Simulation summary

| compound | system | theory | remark | ²H quadrupole coupling C_Q (eQV_zz/h) [MHz] | asymmetry ηQ of the quadrupole coupling tensor |
|---|---|---|---|---|---|
| amorphous multicomponent oxide with In, Ga and Zn cations in a mole ratio of 1:3:6 | H atom (of a hydroxyl; nearest O at 0.995 and 1.65 Å; its O has Zn at 1.96 Å (which has 5 O), Ga at 2.07 Å (4 O), Zn at 2.09 Å (4 O)) at interstitial H (charge -1; as a hydroxyl; nearest metals Zn at 2.4 Å, In at 2.6 Å, Ga at 2.6 Å, Ga at 2.6 Å and Zn at 2.7 Å) | r²SCAN | such values missed their lab check, which had only other elements; a learned potential made the glass; metals trap two of the electrons, and in HSE06 such forms are almost never as stable as charge +1 | 0.199 | 0.05 |
| non-crystalline Ga-Zn oxide of metal composition Ga:Zn = 1:2 | H atom (of a hydroxyl; nearest O at 0.998 and 1.71 Å; its O has Zn at 2.00 Å (which has 4 O), Zn at 2.03 Å (3 O), Zn at 2.05 Å (4 O)) at interstitial H (charge -1; as a hydroxyl; nearest metals Zn at 2.4 Å, Zn at 2.4 Å, Zn at 2.4 Å, Zn at 2.7 Å and Ga at 2.9 Å) | LAK on r2SCAN geometries | such values missed their lab check, which had only other elements; a learned potential made the glass; it may ionize in a larger cell; metals trap two of the electrons, and in HSE06 such forms are almost never as stable as charge +1; includes a lasting rearrangement of the glass | 0.195 | 0.03 |
| non-crystalline Ga-Zn oxide of metal composition Ga:Zn = 1:1 | H atom (of a hydroxyl; nearest O at 1.011 and 1.61 Å; its O has Ga at 1.89 Å (which has 4 O), Zn at 2.01 Å (4 O), Zn at 2.25 Å (4 O)) at interstitial H (charge +1; as a hydroxyl; nearest metals Ga at 2.3 Å, Zn at 2.4 Å, Zn at 2.5 Å, Ga at 2.7 Å and Ga at 2.8 Å) | LAK on r2SCAN geometries | such values missed their lab check, which had only other elements; a learned potential made the glass | 0.164 | 0.10 |
| amorphous multicomponent oxide with In, Ga and Zn cations in a mole ratio of 2:1:2 | H atom (neighbours In at 1.83 Å (which has 5 O), In at 2.22 Å (5 O); nearest O at 2.49 and 2.52 Å) at interstitial H (charge -1; as H on metal; nearest metals In at 1.8 Å, In at 2.2 Å, Ga at 2.7 Å, Zn at 2.8 Å and Ga at 2.9 Å) | LAK on r2SCAN geometries | such values missed their lab check, which had only other elements; a learned potential made the glass; usually not the lowest form at this charge | 0.044 | 0.29 |
| amorphous Ga2O3 | H atom (neighbours Ga at 1.65 Å (which has 4 O), Ga at 2.10 Å (4 O); nearest O at 2.48 and 2.55 Å) at an O vacancy holding one H (charge +1; as H on metal; the missing O was bonded to 3 Ga; nearest metals Ga at 1.9 Å, Ga at 2.1 Å, Ga at 2.1 Å, Ga at 3.0 Å and Ga at 3.2 Å) | LAK on r2SCAN geometries | such values missed their lab check, which had only other elements; a learned potential made the glass | 0.059 | 0.34 |
| amorphous Ga-Zn oxide (Ga:Zn = 5:1) | H atom (neighbours Ga at 1.66 Å (which has 3 O), Ga at 1.73 Å (3 O); nearest O at 2.72 and 2.73 Å) at an O vacancy holding one H (charge +1; as H on metal; the missing O was bonded to 3 Ga; nearest metals Ga at 1.6 Å, Ga at 1.9 Å, Ga at 3.0 Å, Ga at 3.2 Å and Ga at 3.6 Å) | LAK on r2SCAN geometries | such values missed their lab check, which had only other elements; a learned potential made the glass; includes a lasting rearrangement of the glass | 0.100 | 0.10 |
| amorphous multicomponent oxide with In, Ga and Zn cations in a mole ratio of 3:2:1 | H atom (of a hydroxyl; nearest O at 0.969 and 2.38 Å; its O has In at 2.21 Å (which has 6 O), In at 2.22 Å (5 O), In at 2.55 Å (4 O)) at interstitial H (charge -1; as a hydroxyl; nearest metals In at 2.6 Å, Ga at 2.6 Å, In at 2.6 Å, In at 2.6 Å and Ga at 2.9 Å) | r²SCAN | such values missed their lab check, which had only other elements; a learned potential made the glass; it may ionize in a larger cell; metals trap two of the electrons, and in HSE06 such forms are almost never as stable as charge +1 | 0.290 | 0.03 |
| non-crystalline In-Zn oxide of metal composition In:Zn = 5:1 | H atom (neighbours In at 1.79 Å (which has 4 O), In at 2.24 Å (4 O); nearest O at 2.54 and 2.77 Å) at an O vacancy holding one H (charge +1; as H on metal; the missing O was bonded to 4 In; nearest metals In at 2.0 Å, In at 2.4 Å, In at 2.4 Å, In at 2.9 Å and In at 3.4 Å) | LAK on r2SCAN geometries | such values missed their lab check, which had only other elements; a learned potential made the glass | 0.065 | 0.03 |
| non-crystalline In-Ga oxide of metal composition In:Ga = 2:1 | H atom (of a hydroxyl; nearest O at 0.971 and 2.42 Å; its O has In at 2.22 Å (which has 5 O), Ga at 2.22 Å (6 O), In at 2.43 Å (6 O)) at interstitial H (charge +1; as a hydroxyl; nearest metals In at 2.6 Å, Ga at 2.6 Å, In at 2.7 Å, In at 2.8 Å and In at 3.5 Å) | HSE06 on r2SCAN geometries | such values missed their lab check, which had only other elements; a learned potential made the glass | 0.289 | 0.01 |
| non-crystalline In-Ga oxide of metal composition In:Ga = 1:2 | H atom (neighbours Ga at 1.70 Å (which has 4 O), In at 1.99 Å (5 O); nearest O at 2.50 and 2.50 Å) at an O vacancy holding one H (charge -1; as H on metal; the missing O was bonded to 3 In and 1 Ga; nearest metals Ga at 1.8 Å, In at 2.2 Å, In at 2.4 Å, In at 2.7 Å and Ga at 2.8 Å) | HSE06 on r2SCAN geometries | such values missed their lab check, which had only other elements; a learned potential made the glass; metals trap two of the electrons, and in HSE06 such forms are almost never as stable as charge +1; includes a lasting rearrangement of the glass | 0.071 | 0.08 |
| non-crystalline In-Zn oxide of metal composition In:Zn = 2:1 | H atom (of a hydroxyl; nearest O at 0.975 and 2.60 Å; its O has In at 2.22 Å (which has 5 O), In at 2.30 Å (5 O), In at 2.44 Å (6 O); H at 1.70 Å) at two interstitial H from a split H2 (charge 0; as one H on metal and a hydroxyl; the metals nearest to either H are Zn at 1.7 Å, In at 2.1 Å, In at 2.6 Å, In at 2.8 Å and In at 2.9 Å) | r²SCAN | such values missed their lab check, which had only other elements; a learned potential made the glass | 0.270 | 0.02 |
| non-crystalline Ga-Zn oxide of metal composition Ga:Zn = 2:1 | H atom (of a hydroxyl; nearest O at 1.008 and 1.56 Å; its O has Ga at 1.92 Å (which has 4 O), Zn at 2.05 Å (3 O), Zn at 2.28 Å (5 O)) at interstitial H (charge -1; as a hydroxyl; nearest metals Ga at 2.3 Å, Zn at 2.4 Å, Ga at 2.5 Å, Ga at 2.5 Å and Zn at 2.7 Å) | HSE06 on r2SCAN geometries | such values missed their lab check, which had only other elements; a learned potential made the glass; metals trap two of the electrons; includes a lasting rearrangement of the glass | 0.171 | 0.12 |
| non-crystalline In-Ga oxide of metal composition In:Ga = 1:1 | H atom (neighbours Ga at 1.55 Å (which has 3 O), In at 2.29 Å (5 O); nearest O at 2.60 and 2.63 Å) at interstitial H (charge -1; as H on metal; nearest metals Ga at 1.5 Å, In at 2.3 Å, Ga at 3.2 Å, In at 3.3 Å and Ga at 3.3 Å) | r²SCAN | such values missed their lab check, which had only other elements; a learned potential made the glass; usually not the lowest form at this charge | 0.079 | 0.10 |
| amorphous multicomponent oxide with In, Ga and Zn cations in a mole ratio of 4:1:1 | H atom (neighbours In at 1.95 Å (which has 4 O), In at 2.06 Å (5 O); nearest O at 2.77 and 2.89 Å) at an O vacancy holding two H (charge +2; as one H on metal and a hydroxyl; the missing O was bonded to 3 In and 1 Zn; nearest metals In at 2.1 Å, In at 2.3 Å, Zn at 2.3 Å, In at 2.6 Å and Ga at 3.3 Å) | LAK on r2SCAN geometries | such values missed their lab check, which had only other elements; a learned potential made the glass; the sign means little, as η is near 1 | 0.027 | 0.91 |
| amorphous In-Ga-Zn oxide (In:Ga:Zn = 10:1:1) | H atom (neighbours Ga at 1.63 Å (which has 3 O), Zn at 1.88 Å (4 O); nearest O at 2.70 and 2.73 Å) at an O vacancy holding one H (charge +1; as H on metal; the missing O was bonded to 2 Ga and 1 Zn; nearest metals Ga at 1.8 Å, Zn at 1.9 Å, Ga at 2.8 Å, Ga at 3.2 Å and In at 3.5 Å) | HSE06 on r2SCAN geometries | such values missed their lab check, which had only other elements; a learned potential made the glass | 0.068 | 0.19 |
| non-crystalline In-Zn oxide of metal composition In:Zn = 1:2 | H atom (of a hydroxyl; nearest O at 0.967 and 2.26 Å; its O has In at 2.18 Å (which has 6 O), In at 2.19 Å (6 O)) at an O vacancy holding two H (charge +2; as one H on metal and a hydroxyl; the missing O was bonded to 2 In and 2 Zn; nearest metals Zn at 1.9 Å, In at 2.4 Å, Zn at 2.7 Å, In at 2.7 Å and Zn at 3.1 Å) | LAK on r2SCAN geometries | such values missed their lab check, which had only other elements; a learned potential made the glass | 0.297 | 0.06 |
| non-crystalline In-Zn oxide of metal composition In:Zn = 1:5 | H atom (of a hydroxyl; nearest O at 0.983 and 1.76 Å; its O has Zn at 1.94 Å (which has 4 O), Zn at 2.03 Å (4 O), Zn at 2.26 Å (4 O)) at interstitial H (charge +1; as a hydroxyl; nearest metals Zn at 2.2 Å, Zn at 2.4 Å, Zn at 2.4 Å, Zn at 2.7 Å and In at 2.7 Å) | r²SCAN | such values missed their lab check, which had only other elements; a learned potential made the glass; includes a lasting rearrangement of the glass | 0.233 | 0.07 |
| non-crystalline In-Zn oxide of metal composition In:Zn = 1:1 | H atom (of a hydroxyl; nearest O at 0.974 and 1.99 Å; its O has In at 2.19 Å (which has 6 O), In at 2.22 Å (6 O)) at interstitial H (charge -1; as a hydroxyl; nearest metals Zn at 2.6 Å, Zn at 2.6 Å, In at 2.7 Å, In at 2.7 Å and Zn at 3.0 Å) | r²SCAN | such values missed their lab check, which had only other elements; a learned potential made the glass; it may ionize in a larger cell; metals trap two of the electrons, and in HSE06 such forms are almost never as stable as charge +1; includes a lasting rearrangement of the glass | 0.267 | 0.10 |
| amorphous multicomponent oxide with In, Ga and Zn cations in a mole ratio of 1:4:1 | H atom (neighbours Ga at 1.57 Å (which has 3 O), Ga at 1.81 Å (4 O); nearest O at 2.25 and 2.31 Å) at interstitial H (charge -1; as H on metal; nearest metals Ga at 1.6 Å, Ga at 1.8 Å, Zn at 2.8 Å, Ga at 3.1 Å and In at 3.2 Å) | LAK on r2SCAN geometries | such values missed their lab check, which had only other elements; a learned potential made the glass; usually not the lowest form at this charge | 0.091 | 0.23 |
| amorphous In-Ga-Zn oxide (In:Ga:Zn = 2:3:1) | H atom (of a hydroxyl; nearest O at 0.989 and 1.85 Å; its O has Ga at 1.90 Å (which has 4 O), In at 2.24 Å (6 O), In at 2.57 Å (4 O)) at interstitial H (charge -1; as a hydroxyl; nearest metals Ga at 2.4 Å, Ga at 2.8 Å, Zn at 2.8 Å, In at 2.9 Å and In at 3.1 Å) | HSE06 on r2SCAN geometries | such values missed their lab check, which had only other elements; a learned potential made the glass; it may ionize in a larger cell; metals trap two of the electrons, and in HSE06 such forms are almost never as stable as charge +1; includes a lasting rearrangement of the glass | 0.228 | 0.08 |
| amorphous In-Ga-Zn oxide (In:Ga:Zn = 3:1:2) | H atom (of a hydroxyl; nearest O at 0.979 and 2.03 Å; its O has In at 2.25 Å (which has 5 O), In at 2.27 Å (5 O), In at 2.51 Å (7 O)) at interstitial H (charge +1; as a hydroxyl; nearest metals Zn at 2.5 Å, In at 2.5 Å, In at 2.8 Å, In at 2.9 Å and Ga at 2.9 Å) | HSE06 on r2SCAN geometries | such values missed their lab check, which had only other elements; a learned potential made the glass | 0.260 | 0.05 |
| non-crystalline In-Zn oxide of metal composition In:Zn = 1:3 | H atom (neighbours Zn at 1.69 Å (which has 3 O), Zn at 1.81 Å (4 O); nearest O at 2.52 and 2.56 Å) at an O vacancy holding two H (charge 0; as two H on metals; the missing O was bonded to 1 In and 3 Zn; nearest metals In at 2.0 Å, Zn at 2.1 Å, Zn at 2.1 Å, Zn at 2.3 Å and In at 3.3 Å) | HSE06 on r2SCAN geometries | such values missed their lab check, which had only other elements; a learned potential made the glass; the sign means little, as η is near 1 | -0.031 | 0.97 |
| low-density non-crystalline InGaZnO₄ (mass density 5.24 g/cm³) | H atom (neighbours Zn at 1.65 Å (which has 3 O), In at 2.08 Å (4 O); nearest O at 2.65 and 2.88 Å) at an O vacancy holding one H (charge -1; as H on metal; the missing O was bonded to 2 In and 1 Zn; nearest metals In at 1.5 Å, In at 1.8 Å, Zn at 2.1 Å, Ga at 3.3 Å and Zn at 3.5 Å) | LAK on r2SCAN geometries | such values missed their lab check, which had only other elements; a learned potential made the glass; it may ionize in a larger cell; metals trap two of the electrons, and in HSE06 such forms are almost never as stable as charge +1 | 0.050 | 0.32 |
| amorphous multicomponent oxide with In, Ga and Zn cations in a mole ratio of 5:1:6 | H atom (of a hydroxyl; nearest O at 0.971 and 2.31 Å; its O has In at 2.18 Å (which has 5 O), In at 2.22 Å (6 O), In at 2.55 Å (6 O)) at interstitial H (charge +1; as a hydroxyl; nearest metals In at 2.6 Å, In at 2.7 Å, In at 2.7 Å, Zn at 2.9 Å and Ga at 2.9 Å) | HSE06 on r2SCAN geometries | such values missed their lab check, which had only other elements; a learned potential made the glass; includes a lasting rearrangement of the glass | 0.289 | 0.03 |
| amorphous multicomponent oxide with In, Ga and Zn cations in a mole ratio of 1:3:2 | H atom (neighbours Ga at 1.60 Å (which has 3 O), Zn at 1.96 Å (4 O); nearest O at 2.74 and 2.81 Å) at an O vacancy holding one H (charge -1; as H on metal; the missing O was bonded to 2 Ga and 2 Zn; nearest metals Ga at 1.8 Å, Zn at 2.2 Å, Ga at 2.4 Å, Zn at 3.3 Å and Ga at 3.6 Å) | LAK on r2SCAN geometries | such values missed their lab check, which had only other elements; a learned potential made the glass; metals trap two of the electrons, and in HSE06 such forms are almost never as stable as charge +1 | 0.085 | 0.07 |
| amorphous multicomponent oxide with In, Ga and Zn cations in a mole ratio of 3:1:1 | H atom (of a hydroxyl; nearest O at 1.004 and 1.55 Å; its O has Ga at 1.93 Å (which has 3 O), In at 2.27 Å (6 O), Zn at 2.28 Å (5 O)) at interstitial H (charge -1; as a hydroxyl; nearest metals Zn at 2.5 Å, In at 2.6 Å, In at 2.6 Å, Ga at 2.6 Å and In at 2.9 Å) | r²SCAN | such values missed their lab check, which had only other elements; a learned potential made the glass; metals trap two of the electrons, and in HSE06 such forms are almost never as stable as charge +1; includes a lasting rearrangement of the glass | 0.179 | 0.04 |
| amorphous multicomponent oxide with In, Ga and Zn cations in a mole ratio of 1:2:1 | H atom (neighbours Ga at 1.67 Å (which has 4 O), Zn at 1.77 Å (3 O); nearest O at 2.93 and 2.95 Å) at an O vacancy holding two H (charge +2; as one H on metal and a hydroxyl; the missing O was bonded to 1 In, 1 Ga and 1 Zn; nearest metals Zn at 1.9 Å, Ga at 2.1 Å, In at 2.9 Å, Ga at 3.3 Å and Ga at 3.3 Å) | r²SCAN | such values missed their lab check, which had only other elements; a learned potential made the glass | 0.069 | 0.26 |
| amorphous In-Ga-Zn oxide (In:Ga:Zn = 2:1:3) | H atom (neighbours In at 1.74 Å (which has 4 O); nearest O at 2.39 and 2.64 Å) at an O vacancy holding two H (charge 0; as two H on metals; the missing O was bonded to 4 In; nearest metals In at 2.2 Å, In at 2.3 Å, In at 2.4 Å, In at 2.8 Å and Zn at 3.0 Å) | r²SCAN | such values missed their lab check, which had only other elements; a learned potential made the glass | 0.057 | 0.02 |
| amorphous multicomponent oxide with In, Ga and Zn cations in a mole ratio of 1:1:2 | H atom (neighbours Ga at 1.52 Å (which has 3 O), Zn at 2.08 Å (4 O); nearest O at 2.22 and 2.39 Å) at an O vacancy with one H 3.7 Å away (charge -1; as H on metal; the missing O was bonded to 2 Ga and 1 Zn; the metals nearest to the vacant site are Zn at 1.4 Å, In at 1.9 Å, Zn at 2.3 Å, Ga at 3.0 Å and Zn at 3.3 Å) | HSE06 on r2SCAN geometries | such values missed their lab check, which had only other elements; a learned potential made the glass; metals trap two of the electrons, and in HSE06 such forms are almost never as stable as charge +1 | 0.088 | 0.21 |
| amorphous In₂O₃ | H atom (of a hydroxyl; nearest O at 0.968 and 2.20 Å; its O has In at 2.08 Å (which has 4 O), In at 2.31 Å (5 O)) at interstitial H (charge -1; as a hydroxyl; nearest metals In at 2.7 Å, In at 2.8 Å, In at 2.9 Å, In at 3.2 Å and In at 3.7 Å) | LAK on r2SCAN geometries | such values missed their lab check, which had only other elements; a learned potential made the glass; metals trap two of the electrons, and in HSE06 such forms are almost never as stable as charge +1 | 0.292 | 0.02 |
| amorphous Ga-Zn oxide (Ga:Zn = 1:5) | H atom (neighbours Zn at 1.64 Å (which has 3 O), Zn at 1.79 Å (3 O); nearest O at 2.49 and 2.67 Å) at an O vacancy holding one H (charge +1; as H on metal; the missing O was bonded to 5 Zn; nearest metals Zn at 1.9 Å, Zn at 2.3 Å, Zn at 2.3 Å, Zn at 2.4 Å and Zn at 2.7 Å) | r²SCAN | such values missed their lab check, which had only other elements; a learned potential made the glass | 0.051 | 0.53 |
| amorphous In-Ga oxide (In:Ga = 1:5) | H atom (of a hydroxyl; nearest O at 0.969 and 2.04 Å; its O has Ga at 1.87 Å (which has 4 O), Ga at 2.29 Å (5 O)) at interstitial H (charge -1; as a hydroxyl; nearest metals Ga at 2.4 Å, Ga at 2.6 Å, Ga at 2.7 Å, Ga at 2.7 Å and Ga at 2.8 Å) | HSE06 on r2SCAN geometries | such values missed their lab check, which had only other elements; a learned potential made the glass; metals trap two of the electrons, and in HSE06 such forms are almost never as stable as charge +1 | 0.287 | 0.06 |